formula & space group & case & method & remark & result \\
\hline
gaseous Ir(MeCp)(cod) & - & 10 Pa in 100 Pa of N2, cod: 1,5-cyclooctadiene & unimolecular rate theory on ωB97M(2)//PBE0-D3(BJ) & the same calculation in ωB97M-V missed its lab check on main-group rates; faster routes may be missing & base-10 logarithm of the total one-step unimolecular dissociation rate in s⁻¹ at 100 °C -35.3; base-10 logarithm of the total one-step unimolecular dissociation rate in s⁻¹ at 200 °C -23.7; base-10 logarithm of the total one-step unimolecular dissociation rate in s⁻¹ at 300 °C -16.8; base-10 logarithm of the total one-step unimolecular dissociation rate in s⁻¹ at 400 °C -12.2; decomposition temperature at a total one-step unimolecular rate of 0.01 s⁻¹ 765 °C \\
gaseous HiPr-fmd & - & name: N,N'-diisopropylformamidine & PBE0-D3(BJ)//ωB97X-D3(BJ) & - & vertical ionization energy 8.01 eV; IP_ad 7.70 eV \\
gaseous InMe3(NMe3) & - & name: trimethyl(trimethylamine)indium & binary-encounter-Bethe (BEB) theory on Hartree-Fock orbitals with an ωB97M-V threshold & not checked against measurements & electron-impact TICS at 10 eV 0.645 Å²; electron-impact TICS at 12 eV 1.54 Å²; electron-impact TICS at 15 eV 3.43 Å²; electron-impact TICS at 20 eV 8.50 Å²; electron-impact TICS at 30 eV 16.0 Å²; electron-impact TICS at 50 eV 22.4 Å² \\
Mo((CH3)3CN)2(CH3NCH2)(N(CH3)2) adsorbed on Si-terminated Mo3Si(110) & - & - & RPBE//rev-vdW-DF2 & the same calculation in rev-vdW-DF2 missed its lab check & formation energy w.r.t. Mo(s) + CH$_{4}$(g) + NH$_{3}$(g) + H$_{2}$(g) 13.54 eV \\
amorphous mixed oxide of indium, gallium and zinc in the atomic proportions 3:1:2 & - & O atom (neighbours Zn at 1.96 Å (which has 5 O), In at 2.19 Å (5 O), In at 2.22 Å (6 O), In at 2.41 Å (5 O); 2.69 Å from the defect) at interstitial H (charge 0; as H on metal; nearest metals In at 2.4 Å, Zn at 2.7 Å, Zn at 2.8 Å, Zn at 3.0 Å and In at 3.1 Å) & LAK on r²SCAN geometries & a learned potential made the glass; the structure isn't a minimum in HSE06; this form is never the stable one in HSE06 & A$_{iso}$(¹⁷O) -10.8 MHz; principal ¹⁷O hyperfine coupling constant of smallest magnitude -1.4 MHz; ¹⁷O hyperfine principal value (intermediate in magnitude) -1.8 MHz; oxygen-17 principal hyperfine parameter A of largest magnitude -29.2 MHz \\
fourth transition state in the aqueous cleavage of the Ge-O bond of Ge(OH)2F-OGe(OH)3 (a cluster model of GeO2) by water & - & 3 further explicit waters, in pure water, associative path; at this point: Ge-O breaks & B3LYP-D4/C-PCM & - & length of the Ge–O bond to the leaving group 2.756 angstrom; magnitude of the imaginary wavenumber 49 cm-1 \\
Sc/Ta co-substituted Pca2₁ Hf$_{0.5}$Zr$_{0.5}$O$_{2}$ (Sc on 6.25% of cation sites, Ta on 6.25% of cation sites) & - & stress-free, single Hf$_{14}$Zr$_{14}$Sc$_{2}$Ta$_{2}$O$_{64}$ special quasirandom structure, collective polarization reversal through the nonpolar tetragonal intermediate & HSE06 on r²SCAN+rVV10 geometries & not checked against measurements & polarization reversal barrier 60.5 meV per formula unit \\
amorphous HfO$_{2}$ surface with an OH density of 6.7 nm⁻² & - & tetrakis(dimethylamido)hafnium adsorbed on a full inhibitor layer of hexamethyldisilazane (bound by SiMe3(NHSiMe3) + H* → SiC3H9* + SiC3H11N; 2.5 per nm²), A = 1.19 nm² per cell & transition-state theory on optB88-vdW//r²SCAN+rVV10 & not checked against measurements; one patch of a glass that a learned potential made; with estimated vibrations & E$_{a}$(molecular desorption, 250 °C) in the Arrhenius rate law 0.96 eV; log10 of the rate constant for non-dissociative desorption in s⁻¹ at 150 °C 7.6; log10 of the rate constant for non-dissociative desorption in s⁻¹ at 250 °C 9.8; log10 of the rate constant for non-dissociative desorption in s⁻¹ at 350 °C 11.3 \\
AlN(0001) with three NH$_{2}$ and one NH$_{3}$ per four surface Al atoms & - & reaction N-H* + Hf(NO3)4 → N-Hf(NO3)3* + HNO3, lateral cell area 1.00 nm², under 10 Pa of gas & transition-state theory on ωB97M-V//r²SCAN+rVV10 & r2SCAN+rVV10 missed its lab check on sticking probabilities; a higher saddle may lie on the way; an upper limit; the adsorbed molecule has a nearly broken bond; the polar slab has an unscreened field & log10(r$_{net}$ / s⁻¹) per site at 150 °C, competing reactions neglected -16.1; log10(r$_{net}$ / s⁻¹) per site at 250 °C, competing reactions neglected -13.5; log10(r$_{net}$ / s⁻¹) per site at 350 °C, competing reactions neglected -11.7; log10(r$_{net}$ / s⁻¹) per site at 450 °C, competing reactions neglected -10.4 \\
LaPd & Cmcm & - & TASK & not checked against measurements & (ρ₀λ)_a, constant mean free path 12.7 ×10⁻¹⁶ Ω m²; b-axis ρ₀λ figure of merit in the constant-mean-free-path approximation 16.6 ×10⁻¹⁶ Ω m²; ρ₀λ product along c (constant mean free path approximation) 9.07 ×10⁻¹⁶ Ω m²; directionally averaged resistivity–mean free path product, constant-λ approximation 12.0 ×10⁻¹⁶ Ω m² \\
dehydrated a-SiO$_{2}$ (strained, exposed Si sites, 1.4 free OH nm⁻²) & - & surface O atom (bonded to Si, and to Hf of the adsorbate; 0.9 Å below the adsorbate-free surface's top heavy atom; one of 3 alike) beside reacted Hf(NEtMe)4 (split into C6H16HfN2 (on O and Si) and 2 × C3H8N (on Si)), adsorbed at a surface density of 0.69 × 10¹⁴ per cm² & HSE06 ΔSCF on r²SCAN+rVV10 geometries & its lab check passed, but had no case like this; one small patch, and a learned potential made the glass; the surface is metastable, as it has a lower form; other products may be lower & binding energy E$_{b}$ of the oxygen 1s level with respect to the vacuum level of the surface without adsorbates (calibrated to one measured line) 536.29 eV; ΔBE(O 1s) vs. the substrate peak -1.87 eV \\
the aqueous conversion of [Cd(HO2)3(H2O)2]⁻ (distorted trigonal bipyramidal, singlet, ligand bound by 3 O, protonated at O ×3) to [Cd(HO2)2(H2O2)(OH)(H2O)]⁻ (trigonal bipyramidal, singlet, ligand bound by 2 O and 1 OH, protonated at O ×3 and coordinated O) & - & balanced by liquid water; ligand, in any protonation state: peroxide & PBE0-D3(BJ)/SMD//B3LYP-D4 with no outer waters & not checked against measurements & ΔG° at 25 °C -3.6 kJ mol⁻¹ \\
exchange reaction MoBr$_{4}$(g) + BH$_{3}$(g) → MoHBr$_{3}$(g) + BH$_{2}$Br(g) & - & - & ωB97M-V//ωB97X-D3(BJ) & not checked against measurements & reaction enthalpy ΔH$_{r}$ (298 K) 21.8 kJ mol⁻¹; Δ$_{r}$G(100 °C, 1 bar) 8.6 kJ mol⁻¹; Δ$_{r}$G(200 °C, 1 bar) 4.4 kJ mol⁻¹; Δ$_{r}$G(300 °C, 1 bar) 0.1 kJ mol⁻¹; Δ$_{r}$G(400 °C, 1 bar) -4.4 kJ mol⁻¹ \\
reaction Ru(tmm)(CO)3* → Ru(tmm)(CO)2* + CO* on Ru(0001) precovered with 7.5 NH per nm² & - & 1.59 nm² cell, tmm: trimethylenemethane & harmonic transition-state theory on RPBE//rev-vdW-DF2 & the barrier may be too high, as the path starts above the reactants' lowest state; an earlier saddle may be higher; may be too fast, as any rise to the separated fragments isn't counted; the reactant is unbound in this method, so this means little & decadic logarithm of the forward rate coefficient in s⁻¹ at 200 °C 7.6; decadic logarithm of the forward rate coefficient in s⁻¹ at 300 °C 8.7; decadic logarithm of the forward rate coefficient in s⁻¹ at 400 °C 9.4 \\
*MoO$_{2}$(NH$_{3}$) → *MoO$_{2}$ + *NH$_{3}$ on β-Mo$_{2}$N(001) (Mo/N-terminated) & - & - & r²SCAN+rVV10//rev-vdW-DF2 & this method puts whole depositions too far uphill; the program warned about an electronic state & reaction energy relative to isolated adsorbed species, without coadsorbate interactions -0.09 eV \\
4H-SiC & - & interstitial Ru ($\mathrm{Ru_{i}}$) diffusion, path: the lowest for long-range travel within one plane, charge 0 & DFT-HSE06 & a rival form or path lies close; not checked against measurements & volume of migration, defined as +∂E$_{m}$/∂p 4.2 Å³; slope of migration energy vs. tensile biaxial strain in the (001) plane -290 meV/%; minimum strain derivative of the migration barrier over orientations, uniaxial stress along [100] (tensile strain positive) -205 meV/%; largest (most positive) strain coefficient of the migration energy among orientations, under uniaxial tension along [100] 35 meV/% \\
the aqueous cleavage of the Hf-O bond of Hf(OH)3-OAl(OH)2(H2O) (a cluster model of doped or mixed HfO2) by water & - & 3 further explicit waters, in pure water, hydrolysis & PBE0-D3(BJ)/SMD//B3LYP-D4 & this method missed its lab check; the change with temperature is unreliable; the metal has fewer neighbors than in many solids, so may react far more easily than its film; the metal may hold too few waters; ωB97M-V's barriers on metals are below measured ones; forms with a further bridge, which can be much lower, were left out & log₁₀(k$_{TST}$/s⁻¹) per bond (pure H₂O, 80 °C) 4.6; log₁₀(k$_{TST}$/s⁻¹) per bond (pure H₂O, 160 °C) 5.9 \\
CHNH$_{2}$* → CHNH* + H* on Co/Si-terminated CoSi$_{2}$(110) & - & - & rev-vdW-DF2 & not checked against measurements & reaction energy relative to isolated adsorbed species, without coadsorbate interactions -0.10 eV \\
Zn_Al in Al$_{3}$Ta(110) (Al termination, depth 1.1 Å) & - & - & rev-vdW-DF2 & - & Zn height above the topmost atoms of the clean surface -0.98 angstrom; Zn off-centering distance 0.07 angstrom; d$_{min}$(Zn–Al) 2.68 angstrom; d$_{min}$(Zn–Ta) 2.76 angstrom; Bader net atomic charge Q(Zn) -0.49 e; Δr$_{max}$ (host atoms) 0.03 angstrom \\
decomposition of adsorbed Al(N(CH$_{3}$)$_{2}$)Cl to surface-bound Al(N(CH$_{3}$)$_{2}$) and an adsorbed chlorine atom on the Al/Sc-terminated (111) surface of Al$_{3}$Sc & - & - & r²SCAN+rVV10//rev-vdW-DF2 & the same calculation in rev-vdW-DF2 missed its lab check & activation energy from the adsorbed reactant 0.49 eV \\
NiAl & Pm-3m & under a constant hydrostatic pressure of 4 GPa, in tension along [100], other stresses relaxed, stress and strain counted from the hydrostatic state & RPBE & - & tensile Cauchy stress σ at a strain of 1% 0.97 GPa; tensile Cauchy stress σ at a strain of 2.5% 2.16 GPa; tensile Cauchy stress σ at a strain of 5% 3.76 GPa; tensile Cauchy stress σ at a strain of 7.5% 5.09 GPa; tensile Cauchy stress σ at a strain of 10% 6.25 GPa; tensile Cauchy stress σ at a strain of 12.5% 7.27 GPa \\
TiCpCl adsorbed on Si-terminated TiSi(210) (axes b < c < a) & - & - & rev-vdW-DF2 & this method missed its lab check & formation energy w.r.t. Ti(s) + CH$_{4}$(g) + HCl(g) + H$_{2}$(g) 1.76 eV \\
H-terminated Si(110) (apart from the reaction site) & - & band of the bend of SiH bonded to three Si (4 modes per cell) at the reacting site before the step Si2H6(g) → SiH3* + SiH3* (at two bonded surface atoms (bare Ge and bare Ge)), in-plane cell area of 1.3 nm² & DFT-PBEsol & not checked against measurements & infrared intensity per cell for polarization perpendicular to the surface 1.5 km/mol \\
β-Ga2O3 & C2/m & Te on O's site, on the O site with 3 Ga neighbours at a mean 1.91 Å, net spin 0 μB at charge +6 and 1 μB at charge +5, in a metastable form at charge +6 & DFT-r2SCAN & it has rearranged away from the named sites; the same atoms are lower as another defect; one charge is never the lowest (negative U); an unsure charge correction; the carrier changes its orbital on the way; such barriers missed their lab check, and real ones can be far lower & nonradiative electron capture barrier in the Marcus approximation, charge state +6 before capture 0.13 eV \\